Compound	Case	Functional	Remark	Energy to remove a neutral HfF fragment to infinity without any relaxation [eV]
a-HfO2 with 6.7 OH per nm², modified by swapping OH for F at 5.0 per nm²	recoil ejection of HfF from the surface, kick along the outward normal to the group HfF as a whole, which has 3 Hf-O and 2 Hf-F bonds to the surface and whose Hf lies 1.91 Å below the highest atom, 1.19 nm² cell at 0 K	RPBE on r2SCAN geometries	not checked against measurements; a learned potential made the glass	18.09